We ran LDA (VWN) on RuRh [P4/mmm] (remark: doubtful: it includes the strain energy of another functional's geometry) and found that its enthalpy of mixing ΔH_mix with respect to pure Fm-3m ruthenium and Fm-3m rhodium is -8.598 meV atom⁻¹.